Calculated properties

Mn-for-Co substitution at the Σ9 (221)[1-10] symmetric tilt grain boundary in CaF2-structured CoSi2, Co substitutional site, 0.6 Å off the boundary plane, 1 solute/1.27 nm² by r²SCAN (remark: not checked against measurements; it has split into two defects; the solute relaxes over 1 Å off that site) -> segregation energy relative to a substitutional site in bulk CoSi2 (negative = favorable segregation) -0.65 eV
P substituting for Co at the coincidence interface of Si-terminated CoSi2(111) with N-terminated wurtzite AlN(000-1), most compressed Co site, solute density 1/1.10 nm⁻², coincidence cell 9:13, twist 13.9°, ε(AlN) = 0.7%, 0.7% by r²SCAN (remark: not checked against measurements; an idealized interface, with no sites tried inside the AlN) -> segregation energy relative to a substitutional site in bulk CoSi2 (negative = favorable segregation) 0.79 eV
titanium substituted for silicon at the coincidence interface joining the silicon-terminated (111) faces of CoSi2 and 3C-SiC, most compressed Si site, solute density 1/1.10 nm⁻², coincidence cell 9:13, twist 13.9°, ε(SiC) = 1.5%, 1.5% by r²SCAN (remark: not checked against measurements; an idealized interface, with no sites tried inside the SiC) -> segregation energy relative to a substitutional site in bulk CoSi2 (negative = favorable segregation) 0.41 eV
substitutional Ru on the Co site at the coincidence-site interface of Si-terminated CoSi2(111) and N-terminated WC-structured TaN(0001), one impurity atom per 0.86 nm², near-coincidence match of 7:12 surface cells, in-plane rotation 10.9°, misfit accommodated by straining TaN -2.2% and -2.2% by r²SCAN (remark: not checked against measurements; an idealized interface, with no sites tried inside the TaN; a lower structure may exist; the clean interface may be only metastable) -> min E_seg vs. substitutional solute in bulk CoSi2 (E_seg < 0: segregation favored) -1.15 eV
substitution of Si by Cl at the coincidence interface formed by the Si-terminated (111) surface of CoSi2 and the (0001) surface of Ru, one impurity atom per 0.86 nm², near-coincidence match of 7:13 surface cells, in-plane rotation 5.2°, misfit accommodated by straining the ruthenium 2% and 2% by r²SCAN (remark: not checked against measurements; an idealized interface, with no sites tried inside the Ru) -> min E_seg vs. substitutional solute in bulk CoSi2 (E_seg < 0: segregation favored) -0.43 eV
Cu substituting for Co at the coincidence interface of Si-terminated CoSi2(111) with bcc Ta(110), one impurity atom per 1.22 nm², near-coincidence match of 5:8 surface cells, in-plane rotation 24.7°, misfit accommodated by straining the tantalum 0.5% and -1.5% by r²SCAN (remark: not checked against measurements; an idealized interface, with no sites tried inside the Ta) -> min E_seg vs. substitutional solute in bulk CoSi2 (E_seg < 0: segregation favored) 0.05 eV
Ag on the Co site at the CSL interface between Si-terminated CoSi2(111) and β-Si3N4(0001), most compressed Co site, solute density 1/0.49 nm⁻², coincidence cell 4:1, twist 0°, ε(Si3N4) = -1.2%, -1.2% by r²SCAN (remark: not checked against measurements; an idealized interface, with no sites tried inside the Si3N4; depends on the coverage, as the cell is narrow) -> segregation energy relative to a substitutional site in bulk CoSi2 (negative = favorable segregation) 0.01 eV